DFT (r2SCAN) run on TiCoPd2 (P4/mmm), no spin finished: density = 9.77 g/cm³, cohesive energy = 4.75 eV atom⁻¹, total DOS at the Fermi energy = 1.00 per eV per atom
r²SCAN+rVV10 run on Lu2Bi2Hf3S12 (C2/m, #12) finished: density = 5.90 g/cm³, decomposition energy ΔE_d (compound minus competing phases) = 62 meV per atom, cohesive energy = 5.28 eV atom⁻¹
DFT (r2SCAN) run on UFeSi2 (Immm, #71) finished: density = 8.89 g/cm³, cohesive energy = 5.23 eV atom⁻¹, total DOS at the Fermi energy = 0.57 per eV per atom
DFT (r2SCAN) run on Gd2MgGeO6 (P21/c, #14) finished: density = 7.53 g/cm³, decomposition energy ΔE_d (compound minus competing phases) = -14 meV per atom, cohesive energy = 6.15 eV atom⁻¹